CuO [F-43m], +1.2% uniaxial strain along [110] / PBEsol / density of states N(E) averaged over approximately EF ± 0.2 eV: 1.166 states/eV per atom / mean carrier speed at the Fermi energy: 2.822 10⁵ m/s / E_strain: 0.242 meV per atom / uniaxial stress σ (positive in tension): 0.624 GPa
BeBiSbSi [Cc, monoclinic] / PET-OMAD-S (machine-learned potential) / incompressibility: 53 GPa